Computed values

Cu₃ScS₃ (space group R3̄) by r2SCAN + spin-orbit coupling (remark: The undoped crystal's own electrons and holes change the coefficient by 10 μV/K or more up to 10¹⁸ per cm³ at 900 K, and the second set's often at heavier doping and lower temperature too. Those values hang on the gap, and on giving electrons and holes the same relaxation time. r2SCAN usually makes a gap too narrow. HSE06 gives these bands a gap of 1.95 eV) → number density of carriers of each sign without doping at 600 K 2.5e+15 per cm³, number density of carriers of each sign without doping at 900 K 2.6e+17 per cm³
niobium oxide trichloride (space group P4̄2₁m) by r2SCAN+rVV10 and r2SCAN → maximum thickness-shear-mode (TSM) coupling coefficient k² 0.0 %, maximum e_31,f of a clamped film 0.03 C m⁻², energy-harvesting figure of merit FOM_max 0.01 GPa
Ba2MgMoO6 (space group Fm-3m), at 300 K by r2SCAN → frequency at which the normalised accumulated lattice thermal conductivity reaches 50% 60 1/cm, frequency at which the normalised accumulated lattice thermal conductivity reaches 90% 239 1/cm
AgSn₂As₃ (space group Cc) by r2SCAN+rVV10 (remark: without LO-TO splitting) → highest phonon wavenumber at q = 0 (without LO–TO splitting) 234 1/cm
Sr₆CdSn(BO₃)₆ (space group R3̄), T/K = 300 by r2SCAN → cubic anharmonicity of the forces at classical thermal amplitudes as a percentage of the harmonic term 14, 4ph percentage of the scattering rate of heat-carrying modes 9, percentage contribution of tunneling to thermal conductivity 22
thallium indium sulfide-III (space group P6₃/mmc) by r2SCAN → Tl RMS displacement per axis at 298 K 0.167 angstrom, In RMS displacement per axis at 298 K 0.116 angstrom, S RMS displacement per axis at 298 K 0.120 angstrom
SrLaGa₃O₇ (space group Cmm2), hole carriers by HSE06 + spin-orbit coupling → Seebeck coefficient at 900 K and a carrier concentration of 1e+18 cm⁻³ 786 uV/K, Seebeck coefficient at 900 K and a carrier concentration of 1e+19 cm⁻³ 588 uV/K, Seebeck coefficient at 900 K and a carrier concentration of 1e+20 cm⁻³ 390 uV/K, Seebeck coefficient at 900 K and a carrier concentration of 1e+21 cm⁻³ 199 uV/K
terbium disulfide (space group P2₁/c) by r2SCAN → average second-order on-site IFC of Tb atoms 123 N/m, average second-order on-site IFC of S atoms 122 N/m
rhombohedral lanthanum oxide fluoride, T/K = 300 by r2SCAN → frequency at which the normalised accumulated lattice thermal conductivity reaches 50% 69 1/cm, frequency at which the normalised accumulated lattice thermal conductivity reaches 90% 178 1/cm
ordered Sr₀.₅Ca₀.₅MgSn (space group P3m1) by HSE06 + spin-orbit coupling → σ_a/τ (undoped, 300 K) 36 ×10¹⁸ per Ω m s, σ_a/τ (undoped, 600 K) 38 ×10¹⁸ per Ω m s, σ_a/τ (undoped, 900 K) 42 ×10¹⁸ per Ω m s, undoped conductivity σ along lattice vector c divided by scattering time τ at room temperature 28 ×10¹⁸ per Ω m s, undoped conductivity σ along lattice vector c divided by scattering time τ at 600 K 29 ×10¹⁸ per Ω m s, undoped conductivity σ along lattice vector c divided by scattering time τ at 900 K 31 ×10¹⁸ per Ω m s
MgGaAlTe₂Se₂ (space group C2) by HSE06 → optical dielectric constant 6.16, refractive index n 2.48, n_max − n_min 0.033, normal-incidence reflectivity from ε_∞ 0.181, electronic polarisability 30.2 Å³ per formula unit
AgAlTeS (space group Cc), T/K = 300 by r2SCAN+rVV10 → cubic anharmonicity of the forces at classical thermal amplitudes as a percentage of the harmonic term 21, 4ph percentage of the scattering rate of heat-carrying modes 22, percentage contribution of tunneling to thermal conductivity 8
Mn₄Al₁₃Si₄ (space group F4̄3m) by r2SCAN → slope of ω(P) for the highest-energy phonon 6.8 cm-1/GPa, −∂ln ν/∂ln V for the topmost phonon mode 1.47, lowest mode gamma of vibrations at 50 cm-1 or higher 1.1, bulk modulus B 104 GPa
Ba4AgSb3O12 (space group Im-3m) by r2SCAN → c_v at 298 K 0.343 kJ/(kg K)
C₄H₁₀CdCl₄F₆N₂ (space group C2/c) by r2SCAN+rVV10 (remark: without LO-TO splitting) → highest phonon wavenumber at q = 0 (without LO–TO splitting) 3204 1/cm
K₂Sm₂IrO₇ (space group R3̄c) by r2SCAN and HSE06 → wavenumber ν̃ of the most intense IR line 384 1/cm, integrated intensity of the strongest infrared absorption band 2737 km/mol, summed IR intensity ΣI_IR 9740 km/mol, highest LO frequency of the IR-active modes 692 1/cm